formula  system  method  remark  highest zone-center phonon [cm⁻¹]
NbWS$_{2}$Te$_{2}$  sheet  PBEsol  without LO-TO splitting  348